Formula, Symmetry, Case, Theory, Remark, Result
NbS2, -, "sheet, +1% biaxial strain in its plane", PBEsol, -, avg. NN distance r_NN 2.468 Å; thickness d from the bottommost to the topmost atom 3.092 Å; shortest Nb–X distance (X in the first shell) 2.468 Å; maximum distance from Nb to its first-shell neighbors 2.468 Å
Ba2CaTi3O9, "P4/mmm, tetragonal", (001) plane strained biaxially by +0.5%, PBE, -, computed band-gap energy 1.76 eV
Al3PAs2, "P3m1, trigonal", -, GW (G0W0 from PBE), -, computed band-gap energy 1.97 eV
wurtzite aluminum nitride, -, (0001) plane strained biaxially by -1.6%, SevenNet-l3i5 (machine-learned potential), -, strain-induced change in total energy 7.814 meV/atom; average in-plane stress (σ_xx + σ_yy)/2 (tensile > 0) -7.576 GPa
TiGeO4, "P2_1/c, monoclinic", -4.5% strain applied along the [100] axis, PBEsol, -, V/N 9.7 Å³/atom
tin(IV) fluoride, "I4/mmm, tetragonal", "(001) biaxial strain, ε_∥ = +1.6%, ε_⊥ = 0", r2SCAN+D3(BJ), doubtful, shortest F–X distance (X in the first shell) 1.895 Å
SnF2Br2, "Cmmm, orthorhombic", -, PET-OMAD-S+D3(BJ) (machine-learned potential), without LO-TO splitting, maximum zone-center phonon frequency (no LO-TO splitting) 426 1/cm
yttrium platinum bismuthide, "F-43m, cubic", "(111) biaxial strain, ε_∥ = -4.5%, ε_⊥ = 0", PET-OMat-S (machine-learned potential), -, strain-induced change in total energy 75.28 meV/atom; average in-plane stress (σ_xx + σ_yy)/2 (tensile > 0) -11.73 GPa